First-principles data

Within DFT-r2SCAN, inverse spinel iron orthotitanate [Imma, orthorhombic] is found to have a spin moment of Fe of 3.57 μB. Measurements on Fe2TiO4 (phase not stated) find an ordered moment of 4.2 μB (for Fe, 4.2 K).